Calculated properties

clean W(110) surface after addition of 4.7 H/nm², recoil ejection of WH from the surface, kick along the outward normal to the group WH as a whole with ligands that it shared with its neighbours, which has 10 W-W, 1 W-H and 2 H-W bonds to the surface and whose W lies 1.11 Å below the highest atom, 0.85 nm² cell at 0 K by r²SCAN molecular dynamics (remark: this method missed its lab check on differences between elements' cohesive energies; it probably has to squeeze past another atom) -> threshold recoil energy (at which the W leaves as W) 11.1 eV
ZnO, iron interstitial defect, charge +3, 5 unpaired electrons, no free-carrier scattering, 1e20 defects/cm³, averaged over directions by r²SCAN + T-matrix and Boltzmann transport (remark: this method missed its lab check on dopants that give free carriers; the defect's scattering is probably a little low; leaves out scattering by the defect's spin or reorientation) -> lattice thermal conductivity at 300 K (free paths limited by boundaries to 20 nm) 7.14 W/(m K), lattice thermal conductivity at 300 K (free paths limited by boundaries to 100 nm) 10.8 W/(m K), lattice thermal conductivity at 300 K (free paths limited by boundaries to 1000 nm) 14.7 W/(m K)
amorphous In-Zn-O with In:Zn = 1:3, O atom (bonded to 4 Zn; 3.04 Å from the defect) at interstitial H (charge -1; as H on metal; nearest metals Zn at 1.6 Å, Zn at 1.9 Å, In at 2.2 Å, Zn at 3.0 Å and Zn at 3.1 Å) by r2SCAN (remark: such values missed their lab check; a learned potential made the glass; usually not the lowest form at this charge) -> quadrupole coupling C_Q of ¹⁷O 2.27 MHz, field-gradient asymmetry η 0.35
Si vacancy with added H near the interface of SiO2 on Si0.75Ge0.25(001) strained to Si, 3.5 Å into the Si0.75Ge0.25 from interface 1 by TASK (remark: one site in one model; a nearby site is lower; the defect moves or rebonds away from this site; the same calculation in HSE06 missed its lab check) -> transition level above valence band of Si0.75Ge0.25 (0/-1) 0.15 eV
amorphous In-Ga-Zn oxide (In:Ga:Zn = 1:3:6), O atom (bonded to 1 In, 1 Ga and 1 Zn; 2.95 Å from the defect) at an O vacancy holding two H (charge 0; as two H on metals; the missing O was bonded to 3 In and 1 Zn; nearest metals Zn at 2.3 Å, In at 2.3 Å, In at 2.4 Å, In at 2.5 Å and In at 3.0 Å) by r2SCAN (remark: not checked against measurements; a learned potential made the glass; with the core hole its sign may differ) -> initial-state O 1s binding-energy shift (relative to its element's mean in the defect-free film) -0.46 eV, initial-state O 1s binding-energy shift (relative to the same atom without the defect) 0.04 eV
a-SnO2:H_i, 156-atom sample no. 2 by r2SCAN (remark: a learned potential made the glass; the activation energy is too high, to judge by measurements on In-Ga-Zn oxides) -> long-range migration barrier from the deepest site (charge +1) 1.57 eV
MgO, boron on the magnesium site neighboring boron on the magnesium site, charge +2, Ci symmetry, local vibrational mode: the 8th highest of 8, shared by the defect's B and B by r2SCAN -> share of the mode's kinetic energy (on an O 1.38 Å from the defect's B, the lower in share of 2 such) 0.04, share of the mode's kinetic energy (on an O 1.41 Å from the defect's B, the lower in share of 2 such) 0.04, angle of the motion from a ⟨111⟩ direction (for the other of the defect's two B) 2 degrees
HfO2(-111) (monoclinic, clean surface), C atom (bonded to 3 H and C; 3.8 Å above the adsorbate-free surface's top heavy atom; one of 2 alike) of intact adsorbed SiH3(NiPr2), coverage 0.76 per nm² by r²SCAN ΔSCF on r²SCAN+rVV10 geometries (remark: not checked against measurements; at best metastable, as a reacted form is lower) -> core-level C 1s binding-energy shift (relative to C bonded to 3 H and C in gaseous SiH3(NiPr2)) -0.61 eV, initial-state part of the C 1s shift (relative to C bonded to 3 H and C in gaseous SiH3(NiPr2)) 0.38 eV, final-state (screening) part of the C 1s shift (relative to C bonded to 3 H and C in gaseous SiH3(NiPr2)) -0.99 eV
hafnon (HfSiO4), Co_i diffusion, path: the lowest for long-range travel along one line, charge 0 by r2SCAN (remark: a rival form or path lies close; not checked against measurements) -> migration volume (positive if pressure raises the barrier) 0.8 Å³
gas-phase reaction MoOCl3F + HF → MoOCl2F2 + HCl by transition-state theory with Eckart tunneling on PBE0-D3(BJ)//ωB97X-D3(BJ) (remark: the same calculation in ωB97M-V missed its lab check on rates) -> log10 of the rate constant in cm³ molecule⁻¹ s⁻¹ (100 °C, high-pressure limit) -17.5, log10 of the rate constant in cm³ molecule⁻¹ s⁻¹ (200 °C, high-pressure limit) -16.7, log10 of the rate constant in cm³ molecule⁻¹ s⁻¹ (300 °C, high-pressure limit) -16.0, log10 of the rate constant in cm³ molecule⁻¹ s⁻¹ (400 °C, high-pressure limit) -15.6
gaseous Ru(OH)F4 by PW6B95-D3(BJ)//ωB97X-D3(BJ) -> energy of the doublet relative to the quartet 18.8 kJ/mol
amorphous phase of MgSiO3, one He atom, at one cell's bottleneck, in a ring of 1 Mg, 4 Si and 5 O atoms, centred 1.71 Å from the nearest atom of the undisturbed glass, closest contact He to O 2.12 Å by r²SCAN on r²SCAN+rVV10 geometries (remark: not checked against measurements; a learned potential made the glass) -> barrier to permeation (highest point of the easiest path through the glass, relative to the free gas) 1.05 eV, barrier to diffusion (highest point of the easiest path through the glass, relative to the lowest site) 0.97 eV
amorphous In-Zn-O with In:Zn = 1:2, In atom (bonded to 5 O; 3.79 Å from the defect) at an O vacancy (charge 0; the missing O was bonded to 2 In and 2 Zn; nearest metals In at 1.5 Å, Zn at 1.9 Å, Zn at 2.4 Å, In at 2.5 Å and Zn at 2.9 Å) by HSE06 on r²SCAN geometries (remark: such values missed their lab check, which had only other elements; a learned potential made the glass; includes a lasting rearrangement of the glass) -> quadrupole coupling C_Q of ¹¹⁵In -231 MHz
gas-phase reaction HfCl4 + HBr → HfBrCl3 + HCl by CCSD(T)//ωB97X-D3(BJ) (remark: the same calculation in ωB97M-V missed its lab check on transition metals' reaction enthalpies) -> reaction enthalpy at 298 K -0.5 kJ/mol
Si vacancy with 3 N in place of 3 C beside it near the interface of nitrided SiO2 on the polar faces of 4H-SiC, 3.2 Å into the 4H-SiC from interface 1, the Si face, (0001), of 4H-SiC against nitrided SiO2 by HSE06 (remark: one site in one model; shallow levels aren't counted) -> stable charge with the Fermi level at the VBM of 4H-SiC 1 e, stable charge with the Fermi level at the CBM of 4H-SiC -1 e
Ru(0001) with no preadsorbed species, band of the N-H stretch of NH bonded to three Ru (one mode per cell) at the reacting site after the step NH2* → NH* + H* (earlier: NH2 is adsorbed alone), 1.0 nm² cell by r²SCAN+rVV10 (remark: not checked against measurements; the product may have lower forms) -> infrared intensity (per cell, field normal to the surface) 24 km/mol
one Zr atom on free-standing pristine monolayer 1T-PtS2 by r²SCAN+rVV10 (remark: not checked against measurements; may not be converged; at its deepest site the atom has taken the place of one Pt, which it pushed off) -> barrier to pass through the sheet from its deepest site 2.66 eV
amorphous In-Ga-O with In:Ga = 3:1, O atom (bonded to 2 In and 1 Ga; 2.50 Å from the defect) at interstitial H (charge -1; as H on metal; nearest metals In at 1.8 Å, In at 2.3 Å, Ga at 2.4 Å, Ga at 2.6 Å and Ga at 2.9 Å) by r2SCAN (remark: not checked against measurements; a learned potential made the glass; it may ionize in a larger cell; usually not the lowest form at this charge; without the cell's charged background, about 0.2 eV higher per unit of positive charge; with the core hole its sign may differ) -> initial-state O 1s binding-energy shift (relative to its element's mean in the defect-free film) -0.30 eV, initial-state O 1s binding-energy shift (relative to the same atom without the defect) -0.30 eV
TaSi2 [P6222, hexagonal], hafnium on the silicon site by RPBE on r²SCAN geometries (remark: not checked against measurements) -> solution energy (against bulk Hf and bulk Si) 1.74 eV
Al(acac)(CH3)2 → Al(CH3)2 + acac, all adsorbed on Mo(111), acac: acetylacetonate by RPBE//rev-vdW-DF2 -> energy of the transition state relative to the gas-phase reactant -0.74 eV
K interstitial in a-Ta3N5, charge +1, mean over cells by r²SCAN+rVV10 on r²SCAN geometries (remark: not checked against measurements; a learned potential made the glass; a lower path may be missing; the glass settles at the lowest site, which raises the barrier) -> barrier to migrate 10 Å from its lowest site 5.78 eV
β-Si3N4 [P63/m], C on Si's site, net spin 0 μB at charge -2 and 1 μB at charge -3 by HISS (remark: one charge is never the lowest (negative U); such values missed their lab check) -> vertical photoionization energy (electron release from charge -3) 2.70 eV, vertical emission energy if radiative (hole capture at charge -3) 3.92 eV
a-InGaZnO (In:Ga:Zn = 1:3:2), O atom (bonded to 1 In, 2 Ga and 1 Zn; to 1 In, 1 Ga and 1 Zn without the defect; 3.60 Å from the defect) at an O vacancy holding two H (charge +2; as one H on metal and a hydroxyl; the missing O was bonded to 2 Ga and 2 Zn; nearest metals Zn at 1.5 Å, Ga at 1.9 Å, Zn at 2.2 Å, Ga at 2.3 Å and Ga at 3.3 Å) by r2SCAN (remark: not checked against measurements; a learned potential made the glass; without the cell's charged background, about 0.2 eV higher per unit of positive charge; with the core hole its sign may differ) -> initial-state O 1s binding-energy shift (relative to its element's mean in the defect-free film) 0.24 eV, initial-state O 1s binding-energy shift (relative to the same atom without the defect) 0.36 eV
amorphous In-Zn-O with In:Zn = 2:1, O atom (bonded to 2 In and 2 Zn; 3.39 Å from the defect) at two interstitial H from a split H2 (charge 0; as one H on metal and a hydroxyl; the metals nearest to either H are Zn at 1.6 Å, Zn at 2.4 Å, In at 2.5 Å, Zn at 2.6 Å and In at 2.7 Å) by r2SCAN (remark: not checked against measurements; a learned potential made the glass; with the core hole its sign may differ) -> initial-state O 1s binding-energy shift (relative to its element's mean in the defect-free film) -0.21 eV, initial-state O 1s binding-energy shift (relative to the same atom without the defect) -0.10 eV